Simulation summary

PET-OMat-S (machine-learned potential) predicts that FeSeTe in Pmn2_1, No. 31 (+1.5% [010] uniaxial strain) has an average volume per atom of 19.0 Å3/atom.
DFT-PBEsol gives Ge2Th3 in P4/mbm, No. 127 (-2.25% biaxial strain parallel to (001)) (remark: without LO-TO splitting) a highest phonon wavenumber at q = 0 (without LO–TO splitting) of 214 1/cm.
DFT-r2SCAN gives a sheet of Bi3SbTe6 a cell parameter a of 4.374 angstrom, a cell length b of 7.589 angstrom, an average nearest-neighbor distance ⟨d_NN⟩ of 3.058 angstrom, a vertical height h between the lowest and highest atoms of 7.518 angstrom, a minimum first-shell distance around Te of 2.944 angstrom and a distance from Te to its farthest first-shell neighbor of 3.306 angstrom.
DFT-r2SCAN gives C2FeNa2O6 in R-3, No. 148 a net magnetization of 0.00 μB per atom.
CHGNet 0.3.0+D3(BJ) (machine-learned potential) gives HfO2 in P4_2/nmc, No. 137 (+1% biaxial strain parallel to (110)) a lowest Γ-point phonon frequency excluding acoustic modes (imaginary reported as negative) of -83.73 1/cm.
DFT-PBEsol predicts that HfTi3Si2Ge2 in Pm (-1.5% biaxial strain in the (001) plane) has an average volume per atom of 15.4 Å3/atom.
PET-OMAD-S (machine-learned potential) gives AgAu4 in C2/m, No. 12 (remark: without LO-TO splitting) a highest phonon wavenumber at q = 0 (without LO–TO splitting) of 147 1/cm.
DFT-PBEsol predicts that FeO4V in Cmmm, No. 65 has a net magnetization of 0.26 μB per atom.
PET-MAD-S 1.6 (machine-learned potential) gives AuAgPb3 in C2 (-4.5% uniaxial strain along [001]) an energy relative to the unstrained structure of 3.249 meV/atom and a uniaxial stress (+ tensile, − compressive) of -0.938 GPa.
DFT-PBE gives CNNbTa in R3m, No. 160 (+1% biaxial strain parallel to (10-10)) an average volume per atom of 11.3 Å3/atom.
PW91 gives Al2GaP3 in P3m1, No. 156 a theoretical minimum direct band gap of 1.962 eV.
HSE06@PBE gives Mg3S2Se in I-4m2, No. 119 a theoretical minimum direct band gap of 3.960 eV.